Calculated properties

Within r2SCAN, TiFeSr2O6 [No. 12] is found to have a computed band gap of 0.84 eV.